Formula & Theory & Remark & Result & lab value \\
\hline
WNi$_4$ contact on H-terminated diamond(110) & r2SCAN meta-GGA & - & interfacial energy σ 1.74 J/m² & - \\
Sc on AlGaAs2(001) & r2SCAN with HSE06 band edges & this method failed a lab check: a barrier's change between two contacts on one III–V crystal; this method failed a lab check: a barrier's change between two nitrides or other such compounds on Si or Ge & Schottky barrier height for electrons 0.49 eV; Schottky barrier height for holes 1.25 eV & - \\
cubic InP(110) on top of trigonal CaCd$_2$Sb$_2$(0001) & r2SCAN+rVV10 with HSE06 band edges & - & VBO (InP relative to CaCd$_2$Sb$_2$) -0.97 eV; CBO (InP relative to CaCd$_2$Sb$_2$) -0.17 eV & - \\
4H-SiC covered by a-Hf$_{0.7}$Sn$_{0.3}$O$_2$ & r2SCAN meta-GGA & a learned potential made the glass & mass density of the insulator 7.950 g cm⁻³; high-frequency dielectric constant of the insulator 3.957 & - \\
amorphous SiO2/largely crystalline HfO2 with an oxide layer of 50% Al and 50% Ho, at 10.9×10¹⁴ cations/cm² & r2SCAN with HSE06's opening & a learned potential made the glass; this method failed its lab check; 4f levels left out & theoretical electronic band gap of the slab model 4.895 eV & - \\
film of cubic TaC(100) on cubic AlP(110) & r2SCAN+rVV10 & - & shortest distance across the interface 2.30 Å; interfacial dipole shift -1.32 eV & - \\
film of perovskite CaSnO$_3$(100) on cubic PbSe(110) & r2SCAN+rVV10 & - & work of separation (WoS) 0.76 J/m²; shortest distance across the interface 2.30 Å; interfacial dipole shift 0.55 eV & - \\
Fe(110) on TaN(10−11) (ε-TaN structure) & r2SCAN+rVV10 & - & interfacial cleavage energy 3.71 J/m²; effective work of adhesion min(W$_{sep}$, 2γ_metal) 3.71 J/m²; contact angle 72 degrees; equilibrium interfacial distance d$_0$ 1.55 Å & - \\
AgMg(110)/YB$_2$(10−11) interface & r2SCAN+rVV10 & - & interfacial cleavage energy 1.81 J/m²; effective work of adhesion min(W$_{sep}$, 2γ_metal) 1.81 J/m²; contact angle 49 degrees; equilibrium interfacial distance d$_0$ 2.26 Å & - \\
film of hexagonal ScB$_2$(11-20) on hexagonal GaN(11-20) & r2SCAN+rVV10 & this method failed a lab check: work of separation & work of separation (WoS) 2.94 J/m² & - \\
CuAu(101)/WO$_3$(010) interface & r2SCAN+rVV10 & - & equilibrium interfacial distance d$_0$ 1.42 Å & - \\
Cmcm SrSn(001) on Ia-3 La2O3(110) & r2SCAN+rVV10 & - & shortest distance across the interface 2.37 Å; interfacial dipole shift 1.63 eV & - \\
InGaAs (31.25% In)/GaPSb (43.75% Sb) heterojunction, coherently strained to (001)-oriented In$_{0.3125}$Ga$_{0.6875}$As & HSE06+SOC & - & CBO (GaP$_{0.5625}$Sb$_{0.4375}$ relative to In$_{0.3125}$Ga$_{0.6875}$As) 0.681 eV; VBO (In$_{0.3125}$Ga$_{0.6875}$As relative to GaP$_{0.5625}$Sb$_{0.4375}$) -0.218 eV; theoretical band gap E$_g$ of In$_{0.3125}$Ga$_{0.6875}$As 0.793 eV; theoretical band gap E$_g$ of GaP$_{0.5625}$Sb$_{0.4375}$ 1.256 eV & - \\
Pd(111)/Ta$_3$N$_5$(011) interface & r2SCAN+rVV10 & - & equilibrium interfacial distance d$_0$ 1.21 Å & - \\
film of tetragonal ZnGa$_2$Te$_4$(100) on tetragonal InGaAs$_2$(001) [zincblende (100)] & r2SCAN+rVV10 & - & work of separation (WoS) 0.36 J/m²; shortest distance across the interface 3.01 Å; interfacial dipole shift -0.30 eV & - \\
cubic GaAs(110) on top of tetragonal AlInP$_2$(100) [zincblende (110)], lattice match 3 & HSE06 hybrid DFT & this method missed its lab check & VBO (GaAs relative to AlInP$_2$) 0.59 eV; CBO (GaAs relative to AlInP$_2$) -0.25 eV & the interface of GaAs with In0.5Al0.5P: valence band offset 0.62 eV (GaAs's edge is the higher), conduction band offset 0.31 eV (In0.5Al0.5P's edge is the higher) \\